[r²SCAN+rVV10] free-standing (100) slab of polar orthorhombic (Pca21) HfO2 with 6 cation layers, c-axis polarization, clean 1×2 cell, 2 substitutional Nd on Hf and 1 O vacancy per 51 Å² cell, dopants at mid-thickness (remark: not checked against measurements; the doped film is only metastable): avg. effective CN of Nd = 5.95, average bond length around neodymium = 2.340 angstrom, average Bader charge on the neodymium atoms = 2.12 e, distance between the two closest Nd atoms = 3.50 angstrom, separation of the closest Nd–V_O pair = 2.06 angstrom, average change in host bond vectors far from the dopant sites = 0.14 angstrom